First-principles data

Within r2SCAN+rVV10, Sn2GeBr6 (R-3m) is found to have a lowest optical phonon frequency at Γ of -52 1/cm and an ω_max(Γ) with LO–TO splitting of 191 1/cm.

SrB2C6 (P6/mmm) was studied in DFT (r2SCAN), where its mean atomic volume equals 12.5 Å³ per atom.

Within DFT (r2SCAN), CsCdBr3 (P63/mmc) is found to have an ion-clamped dielectric constant of 3.30.

Within r2SCAN, from the optical spectrum, MgTaN2 (I41/amd) is found to have a free-carrier plasma frequency ω_p of 5.56 eV.

Within DFT (PBEsol), CaHf2S4 (P2/m) (wavelength: 633, thickness: 10) is found to have a spectrally averaged (400–700 nm) volume-normalised absorption of a small nanosphere in water of 11.2 μm² per μm³, a spectrally averaged (700–1350 nm) volume-normalised absorption of a small nanosphere in water of 20.4 μm² per μm³ and a ⟨ε_2^inter⟩ (λ = 800–2500 nm) of 1.8.

As measured, Sc2O3 (Ia-3) has a formation enthalpy of -1908 kJ/mol. Within DFT (r2SCAN), bixbyite Sc2O3 is found to have a ΔE_f of -3.86 eV atom⁻¹.

Measurements on Cu2ZnSiTe4 (tetragonal, I-42m) find a band gap of 1.47 eV. Cu2ZnSiTe4 (Pmn21) was studied in DFT (r2SCAN), where its computed E_g equals 0.66 eV.

Cs2CuHCl6 (I4/mmm) was studied in r2SCANh, where its ΔE_f equals -1.31 eV atom⁻¹.

MgB2C2 (Pbcn) was studied in Slack's formula on r2SCAN's elastic constants, where its Slack-model lattice thermal conductivity κ_L at 300 K equals 17.3 W m⁻¹ K⁻¹.

Within hybrid DFT (HSE06), BeB2Se4 (I-42m) is found to have a computed E_g of 2.12 eV.

Measurements on PbBr2 (orthorhombic, Pnma) find a formation enthalpy of -278.7 kJ/mol (298 K). Within optB86b-vdW, PbBr2 (Fm-3m) is found to have a ΔE_f of -0.88 eV atom⁻¹.

NaBi2H2I (P-3m1) was studied in HSE06 with spin-orbit coupling, where its HSE06+SOC band gap equals 0.45 eV.

Rb3Hg3Cl5 (P2/m) was studied in r2SCAN+rVV10, where its ΔE_f equals -1.38 eV atom⁻¹.

PtTe (R-3m) was studied in r2SCAN, from the Fermi surface, where its average plasma frequency ω_p equals 4.70 eV.

Within DFT (r2SCAN), AgCd2IO6 (R3) is found to have a volumetric mass density of 6.85 g/cm3, an energy relative to competing phases of 5 meV atom⁻¹ and an atomisation energy per atom of 3.06 eV atom⁻¹.

Within DFT (r2SCAN), CaReH8 (Imm2) is found to have a volumetric mass density of 4.73 g/cm3, an energy relative to competing phases of 105 meV atom⁻¹, an atomisation energy per atom of 3.01 eV atom⁻¹ and a DOS at E_F of 0.07 per eV per atom.

Within r2SCAN, of the electrons alone, AgAuH2S2 (P2/c) is found to have a birefringence δ of 0.205 and a refractive index n of 2.220.

ThZr(CN2)N2 (Pm) was studied in DFT (r2SCAN), where its net magnetization equals 0.00 μB per atom.

Within DFT (r2SCAN), V14OsSb (Pm-3m) is found to have a max. atomic moment of 0.62 Bohr magnetons, a saturation magnetic polarisation J_s of 0.00 T, an abs(P(E_F)) of 0.0 % and an energy by which FM order is favored over the best competing order of -7 meV per magnetic atom.

PdSnTe (Pca21) was studied in r2SCAN+rVV10, where its ΔE_f equals -0.45 eV atom⁻¹.

NaNbWO6 (R3) was studied in hybrid DFT (HSE06), where its computed direct band gap equals 3.78 eV and its computed SOC-corrected band gap equals 3.71 eV.

Within r2SCAN+rVV10, NaWO2N (P212121) (remark: without LO-TO splitting) is found to have a highest-frequency Γ mode without LO–TO splitting of 1081 1/cm.

Within r2SCAN+rVV10, Na4O(O2) (C2/m) is found to have a mean atomic volume of 13.4 Å³ per atom.

Within DFT (r2SCAN), Ba2InNbO6 (Fm-3m) is found to have a net magnetization of 0.00 μB per atom.